Simulation summary

α-cristobalite SiO2(101), θ(F) = 4.9 nm⁻², ligand transfer F* + CH3OH → OCH3* + HF, which hands OCH3 to a top Si atom (originally bonded to 3 O and 1 F), 1.63 nm² surface cell
functional: RPBE//r²SCAN+rVV10
remark: r2SCAN+rVV10 missed its lab check on barriers
forward activation barrier starting from the adsorbed reactant: 1.34 eV
ETS relative to the separated reactants: 1.44 eV
reverse barrier height referenced to the adsorbed products: 1.04 eV
largest cumulative energy rise from any state to a later one on the reaction and desorption pathway: 1.44 eV